- triclinic Mn1 O7 Te1 V2 (P1̄, triclinic): r2SCAN+U mean Bader charge on manganese atoms 1.64 e, mean Bader charge on vanadium atoms 2.15 e, mean Bader charge on tellurium atoms 2.38 e, mean Bader charge on oxygen atoms -1.19 e